Calculated properties

DFT (HSE06) gives Ni2GeO4 (space group Fd-3m) (start: HSE06) a HSE06 generalized Kohn–Sham gap underlying the G₀W₀ calculation of 3.90 eV.
r²SCAN+rVV10 gives La3N2Cl3 (space group Cmcm, no. 63) a net magnetic moment μ of 0.00 μB per atom.